Simulation summary

[r2SCAN] (100) monoclinic PdPtZn surface (space group Pm, #6), outermost layer Zn, subsurface Pt: work function Φ = 4.84 eV
[r2SCAN] (100) tetragonal MgHfZrPd surface (space group P4mm, #99), outermost layer half a layer of ZrPd, subsurface MgHf: work function Φ = 3.56 eV